First-principles data

compound & system & method & remark & gas-phase electronic contribution to the activation free energy at 25 °C [kJ/mol] & implicit solvation contribution to the free energy barrier at 25 °C [kJ/mol] & ZPE part of the Gibbs barrier (25 °C) [kJ/mol] & thermal correction to ΔH‡ at 25 °C (ZPE not included) [kJ/mol] & −TΔS contribution to ΔG‡ at 25 °C [kJ/mol] \\
\hline
the aqueous cleavage of the Zn-S bond of Zn(OH)(H2O)2-SH (a cluster model of ZnS) by HBr & 3 further explicit waters, etchant at 1 mol/L, its parts already together, direct path with no adduct & ωB97M-V/SMD//B3LYP-D4 & this method missed its lab check; the metal has fewer neighbors than in many solids, so may react far more easily than its film; the metal may hold too few waters; ωB97M-V's barriers on metals are below measured ones & 91.0 & -23.8 & -6.7 & 1.6 & -3.2 \\